At the r2SCAN, for the best-conducting or the mean polarisation level, B2 RuGa (space group Pm-3m) shows an energy of the first plasmon for the polarisation of highest conductivity or averaged over polarisations of 1.95 eV.

According to r2SCAN+rVV10, for the best-conducting or the mean polarisation, Au2HgSn3 (space group P63/mcm) has an energy of the first plasmon for the polarisation of highest conductivity or averaged over polarisations of 11.32 eV.

At the r2SCAN, for the best-conducting or the mean polarisation level, AgCd2NbF6 (space group P-31m) shows an energy of the first plasmon for the polarisation of highest conductivity or averaged over polarisations of 3.38 eV.

At the r2SCAN, for the best-conducting or the mean polarisation level, S2SeZr2 (space group Immm, no. 71) shows an energy of the first plasmon for the polarisation of highest conductivity or averaged over polarisations of 2.03 eV.